Simulation summary

Within DFT (PBEsol), pseudomorphic Pt on Ti(0001) (remark: the same calculation in r2SCAN+rVV10 missed its lab check on wetting; the program warned about an electronic state; the slab's magnetism may be an artefact) is found to have a cohesive energy per atom of the first monolayer on the substrate, including film–substrate bonding, vs. free atoms (positive = bound) of 7.83 eV.